r2SCAN predicts that a (101) slab of tetragonal BaMn2P2 in I4/mmm, tetragonal (outermost layer P, subsurface Mn, from the bulk band edges) has an IP of 4.4 eV.
HSE06 predicts that a (100) slab of monoclinic VOF3 in P21/c, monoclinic (outermost layer F, subsurface O, from the bulk band edges) has an IP of 11.2 eV.
r2SCAN+rVV10 gives a (001) slab of orthorhombic CrSbSe3 in Pnma, orthorhombic (outermost layer Se, subsurface Sb, from the bulk band edges) an IP of 5.2 eV.
HSE06 gives a (10-11) slab of trigonal ordered Sr0.5Ca0.5CuAs in P-3m1, trigonal (outermost layer a half layer of Ca, subsurface Cu, from the bulk band edges) an IP of 2.4 eV.
HSE06 gives a (110) slab of orthorhombic Ni(O2)2F2 in Pca21, orthorhombic (outermost layer O, subsurface O and O, from the bulk band edges) an IP of 8.2 eV.
r2SCAN predicts that a (011) slab of monoclinic Ti(CO3)2 in P21/c, monoclinic (outermost layer O (out of CO), subsurface C (out of CO) and O, from the bulk band edges) has an IP of 8.8 eV.
HSE06 predicts that a (01-12) slab of rhombohedral Rb3Cr(OH)6 in R-3c, rhombohedral (outermost layer a half layer of Rb, subsurface H, from the bulk band edges) has an IP of 4.2 eV.
r2SCAN predicts that a (010) slab of orthorhombic Sr3Hf2O7 in Ccce, orthorhombic (outermost layer O, subsurface Sr, from the bulk band edges) has an IP of 4.3 eV.
r2SCAN predicts that the (110) surface of chalcopyrite ZnGeP2 in I-42d (ending in ZnGeP2 over ZnGeP2, from the bulk band edges) has an IP of 5.4 eV.
HSE06 gives a (110) slab of tetragonal ordered CdSn0.5Si0.5P2 in I-4, tetragonal (outermost layer CdSiP2, subsurface P, from the bulk band edges) an IP of 5.9 eV.
r2SCAN+rVV10 gives the (10-10) surface of CuI in P-3m1 (ending in CuI over CuI, from the bulk band edges) an IP of 5.4 eV. Experiment gives CuI (F-43m) an ionisation energy of 5.2 eV.
r2SCAN predicts that a (110) slab of monoclinic GdBiO4 in C2/c, monoclinic (outermost layer O, subsurface Bi, from the bulk band edges) has an IP of 5.6 eV.